At the PBEsol level, the step along [1-10] on the (110) surface of MoSi2 (C11b structure, unreconstructed, monolayer-high step) (remark: not checked against measurements; not converged with the slab's thickness or the k-mesh; fitted to a few narrow terraces) shows a step-step repulsion strength A (energy per length A/w² at step spacing w) of -732 meV Å.
At the RPBE on rescaled PBEsol geometries level, the step along [1-12] on the (110) surface of Cu [Fm-3m, no. 225] (single-layer height, without reconstruction) (remark: not checked against measurements; not resolved from the numerical error) shows a step-step repulsion strength A (energy per length A/w² at step spacing w) of -15 meV Å.